First-principles data

Compound & Symmetry & Case & Method & Remark & Result \\
\hline
an adlayer of CH2CHCH2 on Ni/Si-terminated NiSi(010) (axes b < a < c) & - & 1.16 nm² cell & rev-vdW-DF2 & the surface itself rearranges & work function (1.7 per nm²) 4.31 eV; mean Bader charge per adsorbate (1.7 per nm²) -1.62 e \\
an adlayer of EtCp on Ru(10-15) & - & 1.35 nm² cell & rev-vdW-DF2 & a forced packing, past saturation & work function (3.7 per nm²) 3.67 eV; mean Bader charge per adsorbate (3.7 per nm²) -0.38 e; work function (4.4 per nm²) 3.73 eV; mean Bader charge per adsorbate (4.4 per nm²) -0.45 e \\
NiAl (nickel monoaluminide) & Pm-3m & free-standing (111) slab, 1.07 nm thick,, 13 atomic layers, both faces Al-terminated & PBEsol on rescaled r2SCAN geometries & this method missed its lab check on elements' work functions & work function 4.19 eV \\
Mn adatom on free-standing graphene with a divacancy & - & where it lands, in a periodic sheet of 70 atoms & r2SCAN+rVV10 & - & work function (on the atom's side) 4.33 eV \\
clean Cu(100) slab & - & 1.01 nm² cell & r2SCAN+rVV10 & - & work function 4.59 eV \\
an adlayer of N(CH3)2 on Al/Sc-terminated Al3Sc(111) & - & 1.16 nm² cell & rev-vdW-DF2 & - & work function (0.9 per nm²) 4.00 eV; mean Bader charge per adsorbate (0.9 per nm²) -0.85 e; work function (1.7 per nm²) 3.70 eV; mean Bader charge per adsorbate (1.7 per nm²) -0.87 e; work function (2.6 per nm²) 3.44 eV; mean Bader charge per adsorbate (2.6 per nm²) -0.88 e \\
WC (tungsten carbide) & P-6m2 & free-standing (10-10) slab, 1.77 nm thick,, 14 atomic layers, unlike faces with the top one C-terminated & r²SCAN & this method missed its lab check on elements' work functions; magnetic here, unlike the bulk, perhaps spuriously & work function (mean of the top and bottom faces) 5.41 eV \\
Fe on Ru(0001) in pseudomorphic registry & - & 2 monolayers & r2SCAN+rVV10 & - & work function 4.55 eV; shortest distance from the first layer to substrate Ru 2.58 Å; Bader charge per atom of the first layer 0.20 e; magnitude of the top layer's Hirshfeld spin moment per atom 3.02 μB; top layer's d-band centre relative to the Fermi level -1.36 eV \\
CoSi2(110) slab with Co/Si termination and a SiF adsorbate layer & - & 1.21 nm² cell & rev-vdW-DF2 & at best metastable in rev-vdW-DF2 & work function (12.4 per nm²) 6.73 eV; mean Bader charge per adsorbate (12.4 per nm²) 0.11 e \\
epitaxial Cu film lattice-matched in plane to fcc Co(100) & - & 3 monolayers & r2SCAN+rVV10 & - & work function 4.66 eV; shortest distance from the first layer to substrate Co 2.54 Å; Bader charge per atom of the first layer -0.05 e; magnitude of the top layer's Hirshfeld spin moment per atom 0.00 μB; top layer's d-band centre relative to the Fermi level -2.52 eV \\
RuSi (ruthenium monosilicide) & Pm-3m & free-standing (110) slab, 0.41 nm thick,, 2 atomic layers & PBEsol on rescaled r2SCAN geometries & this method missed its lab check on elements' work functions & work function 4.87 eV \\
Ag (silver) & Fm-3m & free-standing (110) slab, 0.44 nm thick,, 3 atomic layers & RPBE on rescaled r2SCAN geometries & this method missed its lab check on elements' work functions & work function 4.11 eV \\
CH adlayer on the Si-terminated HfSi(210) surface (b < c < a) & - & 1.07 nm² cell & rev-vdW-DF2 & - & work function (11.2 per nm²) 4.16 eV; mean Bader charge per adsorbate (11.2 per nm²) -1.68 e \\
an adlayer of dmap on Si-terminated NiSi2(111) & - & 1.54 nm² cell, dmap: 1-dimethylamino-2-propoxide & rev-vdW-DF2 & - & work function (0.7 per nm²) 3.82 eV; mean Bader charge per adsorbate (0.7 per nm²) -0.78 e; work function (1.3 per nm²) 3.22 eV; mean Bader charge per adsorbate (1.3 per nm²) -0.80 e; work function (2.0 per nm²) 2.83 eV; mean Bader charge per adsorbate (2.0 per nm²) -0.81 e \\
RhSi & P213 & free-standing 0.59 nm diameter [100] nanowire, 10 atoms per repeat, as Rh5Si5 & PBEsol on rescaled r2SCAN geometries & this method missed its lab check on elements' work functions; partly reconstructed from the ideal cut & work function 4.76 eV \\
MoSi2 (molybdenum disilicide) & I4/mmm & freestanding [110]-oriented nanowire, 0.47 nm in diameter,, 6 atoms per repeat, as Mo2Si4 & r²SCAN & this method missed its lab check on elements' work functions; partly reconstructed from the ideal cut; magnetic here, unlike the bulk, perhaps spuriously & work function 4.55 eV \\
adlayer of TaCp on Si-terminated TaSi2(10-12) & - & 1.53 nm² cell & rev-vdW-DF2 & the surface itself rearranges & work function (3.9 per nm²) 3.64 eV; mean Bader charge per adsorbate (3.9 per nm²) 0.50 e \\
adlayer of acac on Mo(321) & - & 1.67 nm² cell, acac: acetylacetonate & rev-vdW-DF2 & - & work function (0.6 per nm²) 4.28 eV; mean Bader charge per adsorbate (0.6 per nm²) -1.70 e; work function (1.2 per nm²) 4.11 eV; mean Bader charge per adsorbate (1.2 per nm²) -1.72 e; work function (1.8 per nm²) 3.55 eV; mean Bader charge per adsorbate (1.8 per nm²) -1.47 e \\
an adlayer of NH on Mo/N-terminated β-Mo2N(001) & - & 1.08 nm² cell & rev-vdW-DF2 & - & work function (0.9 per nm²) 3.98 eV; mean Bader charge per adsorbate (0.9 per nm²) -0.95 e; work function (3.7 per nm²) 3.52 eV; mean Bader charge per adsorbate (3.7 per nm²) -0.95 e; work function (5.6 per nm²) 3.36 eV; mean Bader charge per adsorbate (5.6 per nm²) -0.98 e \\
TaN (tantalum nitride) & P-6m2 & freestanding [10-10]-oriented nanowire, 0.46 nm in diameter,, 8 atoms per repeat, as Ta4N4 & PBEsol on rescaled r2SCAN geometries & this method missed its lab check on elements' work functions; partly reconstructed from the ideal cut; counted from a Fermi level inside its gap & work function 4.06 eV \\
Rh (rhodium) & Fm-3m & free-standing (111) slab, 1.76 nm thick,, 8 atomic layers, with 8 O atoms/nm² adsorbed in an ordered layer on the top face & PBEsol on rescaled r2SCAN geometries & this method missed its lab check on elements' work functions & work function (mean of the top and bottom faces) 5.67 eV \\
Pd on Cu(111) in pseudomorphic registry & - & 2 monolayers & r2SCAN+rVV10 & - & work function 5.49 eV; shortest distance from the first layer to substrate Cu 2.64 Å; Bader charge per atom of the first layer -0.07 e; magnitude of the top layer's Hirshfeld spin moment per atom 0.00 μB; top layer's d-band centre relative to the Fermi level -2.31 eV \\
Nb (niobium) & Im-3m & free-standing (110) slab, 0.47 nm thick,, 2 atomic layers & PBEsol on rescaled r2SCAN geometries & this method missed its lab check on elements' work functions & work function 4.53 eV \\
Os & P63/mmc & free-standing 0.44 nm diameter [2-1-10] nanowire, 3 atoms per repeat & RPBE on rescaled r2SCAN geometries & this method missed its lab check on elements' work functions & work function 4.53 eV \\